Computed values

crystal, space group, theory, atomic volume [Å³/atom]
AgB2Li2, R-3m, r2SCAN+rVV10, 11.6
AlB4Be2, Immm, DFT-r2SCAN, 7.8